Simulation summary

Within HSE06, Ca<sub>3</sub>BaS<sub>4</sub> in Cmmm is found to have a calculated band gap of 3.21 eV.